[ωB97M-V//r2SCAN+rVV10] Si2Cl6 on 4H-SiC(0001) terminated by one H atom per surface Si atom, molecular adsorbate, areal density 1.02 nm⁻² (remark: not checked against measurements): adsorption energy (negative if bound) = -0.49 eV
[RPA@PBEsol//r2SCAN+rVV10] AlCl3 adsorbed on an amorphous Si3N4 surface carrying 4.3 F and 4.3 NH per nm², molecular adsorbate, areal density 0.86 nm⁻² (remark: not checked against measurements; one small patch, and a learned potential made the glass; counts from the monomer, though the vapour can be largely dimers; the surface is metastable, as it has a lower form): adsorption energy (negative if bound) = -1.54 eV
[rev-vdW-DF2//r2SCAN+rVV10] SiH(NMe2)3 adsorbed on hydroxylated hexagonal La2O3(0001), with 10.0 OH per nm², molecular adsorbate, areal density 0.83 nm⁻² (remark: not checked against measurements; one of several forms of this termination; the surface is metastable, as it has a lower form): adsorption energy (negative if bound) = -0.68 eV
[rev-vdW-DF2//r2SCAN+rVV10] Hf(NEtMe)4 adsorbed on Si(100)-(2×1), with one Cl on each dimer atom, molecular adsorbate, areal density 0.42 nm⁻² (remark: not checked against measurements; the gap nearly closes, so it's sensitive to the cell and method): adsorption energy (negative if bound) = -0.61 eV
[rev-vdW-DF2] atomic F adsorbed on Mo(110) precovered with 8.0 O per nm², 1.12 nm² cell (remark: this method missed its lab check on clean surfaces): adsorption energy E_ads (negative = bound) = -5.04 eV, coverage-induced change in adsorption energy from the clean surface (positive if weaker) = 0.14 eV
[HSE06-D3//r2SCAN+rVV10] ZnMe2 adsorbed on amorphous Al2O3 with 7.2 OH per nm², molecular adsorbate, areal density 0.90 nm⁻² (remark: not checked against measurements; one small patch, and a learned potential made the glass; the surface is metastable, as it has a lower form): adsorption energy (negative if bound) = -0.91 eV
[rev-vdW-DF2//r2SCAN+rVV10] H2Se on hydroxylated α-quartz SiO2(0001) with 9.7 geminal (Q2) silanols per nm², molecular adsorbate, areal density 0.70 nm⁻² (remark: the same calculation in r2SCAN+rVV10 missed its lab check): adsorption energy (negative if bound) = -0.21 eV
[RPBE-D3//r2SCAN+rVV10] O3 adsorbed on fluorinated anatase TiO2(101), with 5.2 terminal F and 5.2 bridging F per nm², coverage 0.86 per nm², intact (remark: not checked against measurements): adsorption energy (negative if bound) = -0.12 eV
[rev-vdW-DF2] TiCl4 adsorbed on Al-terminated Al3Ti(110) (remark: this method missed its lab check): adsorption energy E_ads (negative = bound) = -2.34 eV, reaction energy of formation from solid titanium, gaseous HCl and gaseous H2 = -7.14 eV
[RPA@PBEsol//r2SCAN+rVV10] WF6/m-ZrO2(-111) (clean surface), molecular adsorbate, areal density 0.75 nm⁻² (remark: not checked against measurements; at best metastable, as a reacted form is lower in r2SCAN+rVV10): adsorption energy (negative if bound) = -2.42 eV
[RPA@PBEsol//r2SCAN+rVV10] AlMe3 adsorbed on bare Ge(100), with buckled dimers (p(2×2)), molecular adsorbate, areal density 0.78 nm⁻² (remark: not checked against measurements; counts from the monomer, though the vapour can be largely dimers; at best metastable, as a reacted form is lower in r2SCAN+rVV10): adsorption energy (negative if bound) = -0.47 eV
[rev-vdW-DF2//r2SCAN+rVV10] atomic H adsorbed on GaAs(100)-(2×2), ending in As dimers with one H each, areal density of adsorbates: 0.78 nm⁻² (remark: not checked against measurements; at best metastable, as a reacted form is lower in r2SCAN+rVV10; a bond of the surface opens): adsorption energy (negative if bound) = -1.60 eV, adsorption energy E_ads, with ½ E(H2) as the adsorbate reference = 0.83 eV
[rev-vdW-DF2//r2SCAN+rVV10] atomic Cl adsorbed on fluorinated MgO(111), with 13.1 bridging F per nm², areal density of adsorbates: 1.09 nm⁻² (remark: not checked against measurements): adsorption energy (negative if bound) = -0.16 eV, adsorption energy E_ads, with ½ E(Cl2) as the adsorbate reference = 1.25 eV
[r2SCAN+rVV10//rev-vdW-DF2] PH3 on the Al/Co-terminated (110) surface of CoAl (remark: the same calculation in rev-vdW-DF2 missed its lab check; the slab's lower magnetic state isn't used): adsorption energy E_ads (negative = bound) = -1.93 eV
[HSE06-D3//r2SCAN+rVV10] Al(NMe2)3 adsorbed on hydroxylated monoclinic HfO2(-111), with 2.3 terminal OH and 2.3 bridging OH per nm², coverage 0.76 per nm², intact (remark: not checked against measurements; counts from the monomer, though the vapour can be largely dimers): adsorption energy (negative if bound) = -3.75 eV
[RPBE//rev-vdW-DF2] atomic F adsorbed on Al-terminated θ-CuAl2(001) precovered with 10.9 F per nm², in-plane cell area 1.46 nm² (remark: the same calculation in rev-vdW-DF2 missed its lab check on clean surfaces; the surface itself rearranges; the layer has a lower arrangement that the search missed; the search may have missed a lower arrangement of the layer; may include a further rebuilding of the surface): adsorption energy E_ads (negative = bound) = -5.79 eV, coverage-induced change in adsorption energy from the clean surface (positive if weaker) = -0.55 eV
[rev-vdW-DF2] additional CO on Ru(0001) already covered with 9.8 CO/nm², in-plane cell area 1.02 nm² (remark: this method missed its lab check on clean surfaces): adsorption energy E_ads (negative = bound) = -1.74 eV, coverage-induced change in adsorption energy from the clean surface (positive if weaker) = 0.29 eV
[r2SCAN+rVV10//rev-vdW-DF2] AlH2(acac) adsorbed on Al/Sc-terminated Al3Sc(111), acac: acetylacetonate (remark: the same calculation in rev-vdW-DF2 missed its lab check): adsorption energy E_ads (negative = bound) = -1.88 eV, formation energy relative to Al(s), CH4(g), H2O(g) and H2(g) = 3.04 eV
[r2SCAN+rVV10//rev-vdW-DF2] SiH2Cl2 adsorbed on Ni-terminated δ-Ni2Si(100) (axes b < a < c) precovered with 2.9 CH2CHCH2 per nm², 1.05 nm² cell (remark: the same calculation in rev-vdW-DF2 missed its lab check on clean surfaces; the layer rearranges into a higher form than its reference, and a lower one may exist): adsorption energy E_ads (negative = bound) = -1.56 eV
[vdW-DF2] pyrrole adsorbed on bare NiAl(110), molecular adsorbate, areal density 1.08 nm⁻² (remark: the same calculation in r2SCAN+rVV10 missed its lab check): adsorption energy (negative if bound) = -0.42 eV
[HSE06-D3//r2SCAN+rVV10] SiH4 on GaN(10-10) with full NH2 coverage of the top Ga atoms and full H coverage of the top N atoms (one per atom), molecular adsorbate, areal density 1.01 nm⁻² (remark: not checked against measurements): adsorption energy (negative if bound) = -0.34 eV
[ωB97M-V//r2SCAN+rVV10] Ru(EtCp)2 adsorbed on bare AlN(10-10), molecular adsorbate, areal density 0.59 nm⁻² (remark: not checked against measurements; partly dissociated, with a bond stretched by over 18%): adsorption energy (negative if bound) = -1.54 eV
[rev-vdW-DF2] SiCl2 bound to the silicon-terminated (10-11) face of hexagonal-phase MoSi2 (remark: this method missed its lab check; some starts fell apart, so it may be short-lived): adsorption energy E_ads (negative = bound) = -2.40 eV, formation energy w.r.t. HCl(g) + SiH4(g) + H2(g) = -2.60 eV
[optB88-vdW//rev-vdW-DF2] SiH2Cl2 adsorbed on Si/Ti-terminated Ti5Si3(0001) (remark: the same calculation in rev-vdW-DF2 missed its lab check; the program warned about an electronic state; some starts fell apart, so it may be short-lived): adsorption energy E_ads (negative = bound) = -2.60 eV, formation energy w.r.t. HCl(g) + SiH4(g) + H2(g) = -4.25 eV
[rev-vdW-DF2//r2SCAN+rVV10] BCl3 adsorbed on the clean p(2×2) Si0.5Ge0.5(100) surface with buckled dimers, molecular adsorbate, areal density 0.82 nm⁻² (remark: the same calculation in r2SCAN+rVV10 missed its lab check; one random arrangement of the alloy; at best metastable, as a reacted form is lower in r2SCAN+rVV10): adsorption energy (negative if bound) = -0.39 eV
[RPBE//rev-vdW-DF2] CH4 on the (111) surface of nickel (remark: the same calculation in rev-vdW-DF2 missed its lab check): adsorption energy E_ads (negative = bound) = 0.08 eV
[RPBE] NH2 on the clean TiN(111) surface, Ti-terminated, molecular adsorbate, areal density 1.08 nm⁻² (remark: the same calculation in r2SCAN+rVV10 missed its lab check; the slab's magnetism is unchecked): adsorption energy (negative if bound) = -3.79 eV
[ωB97M-V//r2SCAN+rVV10] RuCp2 adsorbed on bare wurtzite ZnO(10-10), coverage 0.75 per nm², intact (remark: not checked against measurements): adsorption energy (negative if bound) = -1.09 eV
[ωB97M-V//r2SCAN+rVV10] MoO2Cl2 adsorbed on fluorinated rutile SnO2(110), with 4.7 terminal F and 4.7 bridging F per nm², coverage 0.78 per nm², intact (remark: not checked against measurements; depends on the slab's thickness; at best metastable, as a reacted form is lower in r2SCAN+rVV10): adsorption energy (negative if bound) = -0.62 eV
[vdW-DF2] HCl adsorbed on bare CoSi2(111), ending in a Si-Co-Si trilayer, coverage 0.91 per nm², intact (remark: not checked against measurements): adsorption energy (negative if bound) = -0.18 eV
[optB88-vdW//rev-vdW-DF2] N2 adsorbate on γ-phase TiAl(110) with Al termination (remark: the same calculation in rev-vdW-DF2 missed its lab check): adsorption energy E_ads (negative = bound) = -1.27 eV, energy of formation from NH3(g) and H2(g) = 0.27 eV
[HSE06-D3//r2SCAN+rVV10] fluorine adatom on a free-standing MoS2 monolayer, areal density of adsorbates: 0.72 nm⁻² (remark: not checked against measurements): adsorption energy (negative if bound) = -1.13 eV, adsorption energy E_ads, with ½ E(F2) as the adsorbate reference = -0.36 eV